Calculated properties

Within rev-vdW-DF2, 5L-WSe$_2$ in the AbA/BaB/AcA/CbC/BcB stacking configuration (stacking sequence read from the bottom up, capital letters denote anions) (remark: not checked against measurements) is found to have an average electrostatic potential at the atoms of layer 2 relative to those of layer 1 (layers numbered from the bottom) of 9.2 mV, an average electrostatic potential at the atoms of layer 3 relative to those of layer 2 (layers numbered from the bottom) of -52.3 mV, an average electrostatic potential at the atoms of layer 4 relative to those of layer 3 (layers numbered from the bottom) of -52.6 mV and an average electrostatic potential at the atoms of layer 5 relative to those of layer 4 (layers numbered from the bottom) of -10.8 mV.
Within LDA, 4-layer MoS$_2$ with AbA BcB CbC BcB stacking (stacking sequence read from the bottom up, capital letters denote anions) (remark: not checked against measurements) is found to have an average electrostatic potential at the atoms of layer 2 relative to those of layer 1 (layers numbered from the bottom) of -68.8 mV, an average electrostatic potential at the atoms of layer 3 relative to those of layer 2 (layers numbered from the bottom) of -2.6 mV and an average electrostatic potential at the atoms of layer 4 relative to those of layer 3 (layers numbered from the bottom) of -12.9 mV.
Within rev-vdW-DF2, parallel-stacked 4-layer WS$_2$ with an AbA BcB AbA BcB sequence (stacking sequence read from the bottom up, capital letters denote anions) (remark: not checked against measurements) is found to have an average electrostatic potential at the atoms of layer 2 relative to those of layer 1 (layers numbered from the bottom) of -51.4 mV, an average electrostatic potential at the atoms of layer 3 relative to those of layer 2 (layers numbered from the bottom) of 59.9 mV and an average electrostatic potential at the atoms of layer 4 relative to those of layer 3 (layers numbered from the bottom) of -68.4 mV.
a 5-layer stack of BN in Ab Bc Ca Ab Ba stacking (sites lettered from the bottom, anions in capitals) was studied in LDA (remark: not checked against measurements), where its average electrostatic potential at the atoms of layer 2 relative to those of layer 1 (layers numbered from the bottom) equals 163.7 mV, its average electrostatic potential at the atoms of layer 3 relative to those of layer 2 (layers numbered from the bottom) equals 147.6 mV, its average electrostatic potential at the atoms of layer 4 relative to those of layer 3 (layers numbered from the bottom) equals 145.3 mV and its average electrostatic potential at the atoms of layer 5 relative to those of layer 4 (layers numbered from the bottom) equals -12.7 mV.
a 3-layer stack of α-In2Se3 (fourfold side down) in AbBcA BaAcB AbBcA stacking (stacking sequence read from the bottom up, capital letters denote anions) was studied in rev-vdW-DF2 (remark: not checked against measurements; rough, as the gap is nearly or fully closed), where its average electrostatic potential at the atoms of layer 2 relative to those of layer 1 (layers numbered from the bottom) equals -641.1 mV and its average electrostatic potential at the atoms of layer 3 relative to those of layer 2 (layers numbered from the bottom) equals -598.3 mV.
a 5-layer stack of H-MoTe2 in AbA BcB AbA BcB AbA stacking (stacking sequence read from the bottom up, capital letters denote anions) was studied in HSE06 on r2SCAN+rVV10 geometries (remark: not checked against measurements), where its average electrostatic potential at the atoms of layer 2 relative to those of layer 1 (layers numbered from the bottom) equals -41.0 mV, its average electrostatic potential at the atoms of layer 3 relative to those of layer 2 (layers numbered from the bottom) equals 48.9 mV, its average electrostatic potential at the atoms of layer 4 relative to those of layer 3 (layers numbered from the bottom) equals -48.9 mV and its average electrostatic potential at the atoms of layer 5 relative to those of layer 4 (layers numbered from the bottom) equals 41.0 mV.
Within rev-vdW-DF2, AbA-BcB-CbC-BaB-stacked 4-layer MoSe$_2$ (stacking sequence read from the bottom up, capital letters denote anions) (remark: not checked against measurements) is found to have an average electrostatic potential at the atoms of layer 2 relative to those of layer 1 (layers numbered from the bottom) of -42.8 mV, an average electrostatic potential at the atoms of layer 3 relative to those of layer 2 (layers numbered from the bottom) of -2.4 mV and an average electrostatic potential at the atoms of layer 4 relative to those of layer 3 (layers numbered from the bottom) of -61.9 mV.
Within LDA, a stack of α-In2Se3-type In2S3 (fourfold side up), α-In2Se3-type In2S3 (fourfold side up) and α-In2Se3-type In2S3 (fourfold side down) (bottom to top) in AcBbA BaCcB CaAbC stacking (stacking sequence read from the bottom up, capital letters denote anions) (remark: not checked against measurements; rough, as the gap is nearly or fully closed) is found to have an average electrostatic potential at the atoms of layer 2 relative to those of layer 1 (layers numbered from the bottom) of 1243.0 mV and an average electrostatic potential at the atoms of layer 3 relative to those of layer 2 (layers numbered from the bottom) of -116.1 mV.
Within optB86b-vdW, a 4-layer stack of MoSi2N4 in AbBcBbA BcCaCcB CaAbAaC AbBcBbA stacking (stacking sequence read from the bottom up, capital letters denote anions) (remark: not checked against measurements) is found to have an average electrostatic potential at the atoms of layer 2 relative to those of layer 1 (layers numbered from the bottom) of 138.1 mV, an average electrostatic potential at the atoms of layer 3 relative to those of layer 2 (layers numbered from the bottom) of 138.3 mV and an average electrostatic potential at the atoms of layer 4 relative to those of layer 3 (layers numbered from the bottom) of 134.2 mV.
a 4-layer stack of InSe in AbbA BccB CaaC AbbA stacking (stacking sequence read from the bottom up, capital letters denote anions) was studied in rev-vdW-DF2 (remark: not checked against measurements), where its average electrostatic potential at the atoms of layer 2 relative to those of layer 1 (layers numbered from the bottom) equals 13.0 mV, its average electrostatic potential at the atoms of layer 3 relative to those of layer 2 (layers numbered from the bottom) equals -6.2 mV and its average electrostatic potential at the atoms of layer 4 relative to those of layer 3 (layers numbered from the bottom) equals -27.9 mV.